When PdNi7Ge4Si4 [Pm] is calculated with PBEsol, the density of electronic states g(E) within roughly 0.4 eV on either side of the Fermi level is 0.294 states/eV per atom. We ran LDA on a substitutional phosphorus impurity at the selenium site in monoclinic Re₂S₃Se [No. 6] (sublattice concentration 1/4) (remark: doubtful: it includes the strain energy of another functional's geometry) and found that its energy of substitution is 0.1 eV. We ran r²SCAN+D4 on the (001) surface of ZnSb2 [Pa-3] (13.1 Å film) and found that its surface energy per unit area is 0.4 J/m². We ran PBEsol on the (10-10) surface of NiAs-type VP [P63/mmc] (5.3 Å film) and found that its vacuum work function is 4.9 eV. When tetragonal Ga₄TiHf [No. 119] is calculated with PBEsol, the density of electronic states g(E) within roughly 0.4 eV on either side of the Fermi level is 0.363 states/eV per atom. When monoclinic ZrHfGe₂O₈ [No. 6] is calculated with PBE (remark: doubtful: it includes the strain energy of another functional's geometry), the E_f is -2.4 eV atom⁻¹. We ran PBEsol on a substitutional aluminum impurity at the silicon site in tetragonal Rh₂ThSi₂ [No. 139] (sublattice concentration 1/10) and found that its energy of substitution is 0.7 eV. We ran MACE-MPA-0 (machine-learned potential) on a neutral Ta vacancy in Ta3Sn [Pm-3n] (32-atom cell, Sn-rich) and found that its E_form is 1.8 eV. We ran LDA on neutral antisite silicon on the nickel sublattice in tetragonal NiTiSi₂ [No. 123] (32 atoms/cell) and found that its density of electronic states g(E) within roughly 0.4 eV on either side of the Fermi level is 0.479 states/eV per atom. We ran PBEsol on the (100) face of orthorhombic Si₂CGe [No. 31] (8.5 Å thick film) and found that its mean nearest-neighbour distance is 1.992 Å, its slab thickness between the outermost nuclei is 8.096 Å and its shortest interatomic distance is 1.801 Å. When a (010)-oriented film of ZnHg₂Te₃ (t_film ≈ 13 Å, surface ∥ parent {110}_cubic) is calculated with RPBE+D3, the calculated direct gap Eg,dir is 0.853 eV. We ran r2SCAN on monoclinic Al₂Ga₃BAsSb₅ [No. 8] and found that its calculated E_gap is 0.3 eV.